Simulation summary

Within DFT (r2SCAN), Pb4TiO6 (Cc) is found to have an electron density of states mass of 2.9 m_e, an effective density of conduction states at 300 K of 1.3e+20 per cm³, a distance to the next conduction band of 0.30 eV, a hole mass of 2.6 m_e, a hole density of states mass of 4.4 m_e and an effective density of valence states at 300 K of 2.3e+20 per cm³.
Within DFT (r2SCAN), zirconium(IV) molybdate (ZrMo2O8) (P-3m1) is found to have an electron density of states mass of 1.9 m_e, an effective density of conduction states at 300 K of 6.5e+19 per cm³, a distance to the next conduction band of 0.00 eV, a hole mass of 5.8 m_e, a hole density of states mass of 15 m_e and an effective density of valence states at 300 K of 1.5e+21 per cm³.
Within DFT (r2SCAN), YAuZn3 (Cmcm) is found to have a permittivity at 633 nm (ε1) of -13 and a permittivity at 633 nm (ε2) of 8.4.
La3MgNi3 (Cmcm) was studied in DFT (r2SCAN), where its resistivity times mean free path along worst axis equals 23.5 ×10⁻¹⁶ Ω m².